First-principles data

With r2SCAN+rVV10, we obtain for the etch reaction GaF3(s) + 3 CF3COOH(g) → Ga(CF3COO)3(g) + 3 HF(g) of bulk GaF3 (space group R-3c) an overall reaction energy, normalized per atom removed of 2.37 eV.